Computed values

According to DFT-PBEsol, substitutional silicon on the aluminum site in AlCa2MnO5 (space group Cm, no. 8) (site fraction 1/4) has a density of states within about 0.4 eV of the Fermi level of 0.077 states/eV per atom, a spin polarisation near the Fermi level of -5.70 %, a net spin moment of the cell of 16.82 μB and a largest spin moment on one atom of 3.424 μB.